DFT results

Calculations on Fe at the Σ11 (113)[1-10] symmetric tilt grain boundary in fcc Cu (one solute atom per 0.85 nm²) with RPBE (remark: only its sign in r2SCAN was checked against measurements) yield a ΔW$_{sep}$ per solute atom (Rice-Wang), as-cleaved solute site, negative for embrittlement of 0.33 eV.
Calculations on Sb at the Σ13 (431)[-111] symmetric tilt grain boundary in bcc Mo (1.01 nm² per solute atom) with RPBE (remark: only its sign in r2SCAN was checked against measurements) yield a Δ(2γ_int) per solute atom in the Rice-Wang model, solute at its most stable site on either fracture surface (negative = embrittling) of -2.38 eV.